{"formula": "Si2N2O on Si(001)", "case": "mean line of the regular Si atoms inside the amorphous Si2N2O in a stack", "xc": "r²SCAN ΔSCF on HSE06 geometries", "remark": "one small model of the interface; includes this model's interface dipole", "core-level Si 2p binding energy (from the valence band maximum of Si, calibrated to one measured line) [eV]": 102.24}